First-principles data

- W2VTa in Fm-3m: HSEsol computed band gap Eg 0.00 eV
- ULi2O3 in C2/m: PBEsol+U+SOC magnetization M 0.27 Bohr magnetons per atom
- calcium carbide in P-1: DFT-PBEsol εs 9.8
- Hf6ScGaN in P3m1: DFT (r2SCAN) elastic modulus C33 212.5 GPa, elastic modulus C44 64.04 GPa, νH 0.286, aggregate compressional wave velocity VP 4.124 km s⁻¹, transverse elastic wave velocity in the polycrystal 2.258 km s⁻¹, θD from the mean sound velocity 278.9 K
- CdHg7S5Se3 in P3m1: DFT-PBEsol atomic volume 26.7 Å3/atom
- SrCuBi in P4/nmm: DFT (r2SCAN) formation energy -0.57 eV/atom
- Ga2SbP in Pmc21, in the Ga2AsP lattice: DFT-PBEsol (remark: doubtful: the gap is so narrow that the bands may be inverted) harmonic mean of the directional hole effective masses 0.207 m_0
- GaBi2SbTe6 in Cm: PET-OMat-S (machine-learned potential) (remark: doubtful: it includes the strain energy of another functional's geometry) energy difference ΔE with respect to the Pm arrangement having 30% dissimilar-atom pairs -1.034 meV per atom
- CoFeCaC2 in I-4m2: DFT (LDA) average DOS within approximately ±0.2 eV of the Fermi level 0.402 states/eV per atom
- C4H6N2Te2Ge in Pmmn, under 4 GPa: DFT (LDA) computed minimum direct energy gap 1.935 eV
- C8H6F3NO in P-1: GW (G0W0@HSE06) computed minimum direct energy gap 6.543 eV
- CeFe2Mg3 in P6/mmm: DFT (r2SCAN) average DOS within approximately ±0.4 eV of the Fermi level 1.256 states/eV per atom, spin polarization around the Fermi energy 31.32 %, largest local spin magnetic moment μ_spin 3.092 Bohr magnetons